Task: estimate the PBEsol result for the iron–vacancy pair moving on the boron sublattice in cubic BN (path: the lowest for long-range travel, charge -3) (remark: not checked against measurements).
Answer: migration barrier Em 4.46 eV, ΔVm (> 0 if the migration barrier rises under compression) 1.6 Å^3, dE_m/dε for in-plane biaxial strain, (001) plane (ε > 0 in tension, min. over orientations) -181 meV/%, strain derivative of the migration barrier for biaxial strain in the (001) plane (tensile positive), maximum over orientations 144 meV/%, minimum strain derivative of the migration barrier over orientations, uniaxial stress along [110] (tensile strain positive) -186 meV/% and highest change in migration barrier per unit tensile strain over all orientations, uniaxial stress along [110] 94 meV/%

Task: estimate the PBEsol on r2SCAN geometries result for interstitial indium (In_{i}) diffusion in Ti2N [P42/mnm] (remark: not checked against measurements; a lower, disordered structure isn't counted).
Answer: Em along [001] 0.29 eV, migration barrier in all three dimensions 2.24 eV and dissolution energy of In at the rate-limiting saddle point (reference: bulk indium) 6.79 eV

Q: What does RPBE give for diffusion of the interstitial B along the (011) twin boundary in C54 TiSi2 (with a the shortest axis and c the longest) (remark: not checked against measurements)?
A: The Em along [100] is 1.66 eV, the Em along [01-1] is 1.46 eV, the minimum migration barrier over directions, relative to the bulk value is -0.14 eV and the migration barrier in the easiest direction minus the bulk's, plus the segregation energy is -0.23 eV.

Task: estimate the RPBE on r2SCAN geometries result for vacancy-mediated migration of platinum in Ni2Al3 [P-3m1] (substitutional on the Al site, paired with V_Al) (remark: not checked against measurements; an upper bound; activation energies built on it missed their lab check).
Answer: migration barrier within the (001) plane 1.30 eV, upper bound on the barrier to 3D long-range migration, Em 2.06 eV and highest saddle-point energy for solute jumps, relative to the most stable solute–vacancy pair 1.20 eV

Task: estimate the PBEsol on r2SCAN geometries result for vacancy-mediated migration of magnesium in NbSi2 [P6222] (substitutional on the Si site, paired with V_Si) (remark: not checked against measurements; activation energies built on it missed their lab check).
Answer: Em along [001] 0.95 eV, upper bound on the barrier to 3D long-range migration, Em 1.33 eV and highest saddle-point energy for solute jumps, relative to the most stable solute–vacancy pair 0.37 eV

Task: estimate the PBEsol result for diffusion of the pair of substitutional Zn and a vacancy on Si sites along the (110) twin boundary in MnP-type NiSi (remark: not checked against measurements).
Answer: Em along [001] 1.78 eV, Em along [1-10] 1.78 eV, minimum migration barrier over directions, relative to the bulk value 0.35 eV and migration barrier in the easiest direction minus the bulk's, plus the segregation energy -0.63 eV

Task: estimate the HSE06 result for Sb migration by the interstitial mechanism in zinc-blende GaAs [F-43m] (path: the lowest for long-range travel, charge +1).
Answer: migration barrier Em 0.94 eV

Task: estimate the PBEsol on r2SCAN geometries result for vacancy-mediated migration of scandium in HfN [Fm-3m] (substitutional on the Hf site, paired with V_Hf) (remark: not checked against measurements; activation energies built on it missed their lab check).
Answer: migration barrier in all three dimensions 4.83 eV and highest saddle-point energy for solute jumps, relative to the most stable solute–vacancy pair 4.06 eV

Task: estimate the RPBE on r2SCAN geometries result for vacancy-mediated migration of silicon in MoC [P-6m2] (substitutional on the Mo site, paired with V_Mo) (remark: not checked against measurements; activation energies built on it missed their lab check).
Answer: migration barrier within the (001) plane 2.77 eV, upper bound on the barrier to 3D long-range migration, Em 3.30 eV and highest saddle-point energy for solute jumps, relative to the most stable solute–vacancy pair 0.63 eV

Task: estimate the optB86b-vdW on r2SCAN geometries result for vacancy-mediated migration of rhodium in HfC [Fm-3m] (substitutional on the C site, paired with V_C) (remark: not checked against measurements; activation energies built on it missed their lab check).
Answer: migration barrier in all three dimensions 3.17 eV and highest saddle-point energy for solute jumps, relative to the most stable solute–vacancy pair 1.25 eV

Q: What does RPBE on r2SCAN geometries give for interstitial platinum (Pt_{i}) diffusion in VN [P-6m2] (remark: not checked against measurements)?
A: The migration barrier in all three dimensions is 1.17 eV and the dissolution energy of Pt at the rate-limiting saddle point (reference: bulk platinum) is 14.13 eV.

Q: What does r2SCAN give for diffusion of the pair of substitutional Cu and a vacancy on Ti sites along the Σ11 (113)[1-10] symmetric tilt grain boundary in rock-salt TiN (remark: not checked against measurements)?
A: The Em along [1-10] is 1.93 eV, the Em along [33-2] is 2.48 eV, the minimum migration barrier over directions, relative to the bulk value is -0.98 eV and the migration barrier in the easiest direction minus the bulk's, plus the segregation energy is -3.07 eV.

Task: estimate the r2SCAN result for interstitial chromium (Cr_{i}) diffusion in Mo3Si [Pm-3n] (remark: not checked against measurements).
Answer: migration barrier in all three dimensions 0.82 eV and dissolution energy of Cr at the rate-limiting saddle point (reference: bulk chromium) 7.03 eV

Q: What does optB86b-vdW on r2SCAN geometries give for interstitial nickel (Ni_{i}) diffusion in HfB2 [P6/mmm] (remark: not checked against measurements)?
A: The migration barrier within the (001) plane is 1.89 eV, the migration barrier in all three dimensions is 2.30 eV, the energy of the true interstitial relative to the lowest-energy configuration, in which it occupies a host site is 1.77 eV and the Em for the direct interstitial mechanism, solute never residing on a host site is 0.12 eV.

Task: estimate the optB86b-vdW on r2SCAN geometries result for vacancy-mediated migration of vanadium in Ta2N [P-31m] (substitutional on the Ta site, paired with V_Ta) (remark: not checked against measurements; activation energies built on it missed their lab check).
Answer: migration barrier within the (001) plane 3.45 eV, upper bound on the barrier to 3D long-range migration, Em 3.77 eV and highest saddle-point energy for solute jumps, relative to the most stable solute–vacancy pair 2.96 eV

Q: What does optB86b-vdW on r2SCAN geometries give for In migration by the vacancy mechanism in TaN [P-6m2] (on N's site, paired with a vacancy of N) (remark: not checked against measurements; a structure wasn't relaxed in its final electronic state; activation energies built on it missed their lab check)?
A: The migration barrier within the (001) plane is 3.89 eV, the upper bound on the barrier to 3D long-range migration, Em is 4.78 eV and the highest saddle-point energy for solute jumps, relative to the most stable solute–vacancy pair is 2.42 eV.